DFT results

When Zn2CuPd4La (R-3m, #166) is calculated with r2SCAN meta-GGA, the electrons per atom (filled shells, La 5d) is 2.1, the band centre from the Fermi level (filled shells, La 5d) is -2.36 eV, the electrons per atom (filled shells, La 4f) is 0.2, the band centre from the Fermi level (filled shells, La 4f) is -2.16 eV, the electrons per atom (filled shells, Pd 4d) is 9.5 and the band centre from the Fermi level (filled shells, Pd 4d) is -3.19 eV.

When AuCuZr4 (P4/mmm, #123) is calculated with r2SCAN meta-GGA, the formation energy is -0.3 eV/atom.

When AuBiO2 (R-3m, #166) is calculated with r2SCAN meta-GGA, the field gradient Vzz (Bi) is 25.7 ×10²¹ V/m², the field gradient's asymmetry (Bi) is 0.00, the quadrupole coupling size (Bi) is 263 MHz, the highest NQR line (Bi) is 43.8 MHz, the field gradient Vzz (O) is 5.94 ×10²¹ V/m² and the field gradient's asymmetry (O) is 0.00.

We ran r2SCAN meta-GGA on WLa6O12 (R-3, #148) and found that its shear modulus is 54.3 GPa, its Young's modulus is 143 GPa, its Poisson ratio is 0.32, its density is 6.59 g/cm³, its hydrostatic bulk modulus is 131 GPa and its universal anisotropy index is 0.06.